DFT results

Ba2SrTi3O9 in P4mm, -0.8% equibiaxial strain in (001) by DFT-LDA => energy relative to the unstrained structure 1.888 meV per atom, mean in-plane stress (negative in compression) -2.957 GPa
MgVPCl in P4/mmm, (001) in-plane biaxial strain of -2.25%, no out-of-plane cell relaxation by SevenNet-l3i5 (machine-learned potential) (remark: doubtful: it relaxed to a cell whose proportions differ from the given one's by over 8%) => energy relative to the unstrained structure 8.999 meV per atom, mean in-plane stress (negative in compression) -3.439 GPa
MgV2O6 in C2/m, under uniaxial strain of +1.6% in the [100] direction by PET-MAD-S 1.6 (machine-learned potential) => energy relative to the unstrained structure 0.498 meV per atom, uniaxial stress (tension positive) 0.623 GPa
In2Al5As5Sb2 in R3m, (0001) in-plane biaxial strain of +2%, no out-of-plane cell relaxation by PET-OMat-S (machine-learned potential) => energy relative to the unstrained structure 8.593 meV per atom, mean in-plane stress (negative in compression) 2.416 GPa
YLuO3 in P3m1, +1.6% uniaxial strain along [0001] by MACE-MPA-0 (machine-learned potential) => energy relative to the unstrained structure 1.469 meV per atom, uniaxial stress (tension positive) 2.229 GPa
CdHg2Zn3O6 in Cm, +3% equibiaxial strain in (100) by GGA-PBEsol => energy relative to the unstrained structure 7.685 meV per atom, mean in-plane stress (negative in compression) 3.022 GPa
Ir3AgCu4Al8 in Cm, (100) in-plane biaxial strain of +1%, no out-of-plane cell relaxation by PET-OMAD-S (machine-learned potential) => energy relative to the unstrained structure 2.898 meV per atom, mean in-plane stress (negative in compression) 3.068 GPa
Mn2ZrTiO6 in R3, +0.75% equibiaxial strain in (0001) by revPBE (remark: doubtful: it includes the strain energy of another functional's geometry) => energy relative to the unstrained structure -9.053 meV per atom
PbRu3O8 in Cmmm, -0.5% equibiaxial strain in (001) by SevenNet-0 (machine-learned potential) => energy relative to the unstrained structure 0.361 meV per atom, mean in-plane stress (negative in compression) -1.009 GPa
NdRh3C in Pm-3m, +1.5% equibiaxial strain in (001) by GGA-PBEsol => energy relative to the unstrained structure 6.060 meV per atom, mean in-plane stress (negative in compression) 4.500 GPa
BC2P in P2221, -3.6% uniaxial strain along [100], other dimensions held by GGA-PBE => energy relative to the unstrained structure 18.91 meV per atom, uniaxial stress (tension positive) -20.21 GPa
NiAs-type AlP, +0.5% equibiaxial strain in (0001) by GFN1-xTB (tight binding) => energy relative to the unstrained structure 0.332 meV per atom, mean in-plane stress (negative in compression) 0.636 GPa